First-principles data

| crystal | space group | system | theory | remark | result |
|---|---|---|---|---|---|
| Ti6Ga2P | P-62m | Ge_Ga, 1 in every 6 substituted | r²SCAN | - | substitution energy -0.85 eV |
| rutile GeO2(1 0 0) surface | - | t_film = 4.4 Å | PBEsol | - | electron affinity 5.94 eV |
| Ba5Mg | P4/mmm | - | HSE06 | - | density of states within about 0.2 eV of the Fermi level 1.280 states/eV per atom |
| GaAlNAs(1 0 0) surface | Pmn21 | t_film = 8.7 Å | PBEsol+D3 | doubtful: it includes the strain energy of another functional's geometry | surface energy 0.93 J/m2 |